Computed values

Compound & Case & Method & Remark & net Sc GPC at 100 °C [atoms/nm²] & net Sc GPC at 200 °C [atoms/nm²] \\
\hline
thermal ALD of ScSi on Sc/Si-terminated ScSi(010) (axes c < a < b) from Sc(MeCp)3, then SiH3N(CH3)2 & doses: 10 Pa for 2 s then 100 Pa for 10 s, with 5 s purges & a mean-field microkinetic model on optB88-vdW//rev-vdW-DF2 (worse than guessing on published processes) & this model missed its lab check; the model has no silicide that is richer in Si; growth from the precursor alone may be false; the precursor already loosens a ligand as it lands; the model has no sink for the precursor's carbon, so any that stays limits growth; no growth of ScSi, with solid C favoured; that may be false, as this functional puts deposition too far uphill & 0.00 & 0.00 \\